Compound  Case  Theory  Remark  ε(0/-1) − E_VBM, Al0.25Ga0.75N [eV]  Trap level (0/-1) below EC of Al0.25Ga0.75N [eV]  Thermodynamic charge-state transition energy (0/-1) measured from the valence band top of amorphous Si3N4 [eV]  Thermodynamic transition level (0/-1), energy below the conduction band minimum of amorphous Si3N4 [eV]
an Al dangling bond (backed by three N) near the interface of Si3N4 on the polar faces of Al0.25Ga0.75N  0.7 Å into the Al0.25Ga0.75N from interface 1, the metal face, (0001), of Al0.25Ga0.75N against Si3N4  DFT-HSE06  one site in one model; one charge is only metastable; this method failed its lab check on Si and SiC  4.01  -0.29  3.27  1.18